Simulation summary

We ran PBEsol on the lanthanum yttrium germanide La₂YGe (#123) and found that its volume is 26.5 Å³/atom.